TiGeAs (space group P4/nmm) by rSCAN => density of states within about 0.2 eV of the Fermi level 0.368 states/eV per atom
Mg2YFe2 (space group I4/mmm) by DFT-PBEsol => density of states within about 0.2 eV of the Fermi level 0.639 states/eV per atom, spin polarisation near the Fermi level -19.67 %, largest spin moment on one atom 1.812 μB
Hg4Zn2S3Se3 (space group P3m1), (0001) plane strained biaxially by -2.25%, remaining dimensions unchanged by DFT-r2SCAN => energy relative to the unstrained cell 10.17 meV/atom, mean in-plane stress, positive in tension -2.976 GPa
SnHfO3 (space group R3m) by r²SCAN-L => hole mass (harmonic mean over directions) 0.960 m_e
Ti2GaGe3 (space group Amm2) by DFT-HSE06 => theoretical band gap 0.00 eV
V5Si (space group Cmmm) by r²SCAN+SOC => volume 13.0 Å³ per atom
HfNbMo6 (space group P4/mmm) by DFT-r2SCAN => density of states within about 0.2 eV of the Fermi level 0.585 states/eV per atom
CaMgTe2 (space group R-3m) by DFT (LDA) => volume 27.9 Å³ per atom
HfSn3S3Se5 (space group P3m1), +1.5% strain along the [11-20] axis, no transverse cell relaxation by r²SCAN+D3(BJ) => energy relative to the unstrained cell 2.091 meV/atom, uniaxial stress, positive in tension 1.764 GPa
zinc-blende ZnTe, pressurized to 4 GPa by DD-r²SCANH => theoretical smallest direct gap 2.883 eV [observed: ZnTe (zincblende, F-43m) at ambient pressure: band gap = 2.3 eV]
ordered Zr0.25Ti0.75Si (space group Cm), uniaxial strain ε = -2% along [100] by DFT-r2SCAN => density of states within about 0.2 eV of the Fermi level 0.374 states/eV per atom, energy relative to the unstrained cell 3.433 meV/atom, uniaxial stress, positive in tension -3.485 GPa
Zn3S2Te (space group I-4m2) by DFT (LDA) => theoretical band gap 1.18 eV